Simulation summary

Within DFT-PBEsol, Ge3SiO8 (space group C2/m) (remark: doubtful: it includes the strain energy of another functional's geometry) is found to have an E_form of -1.99 eV per atom.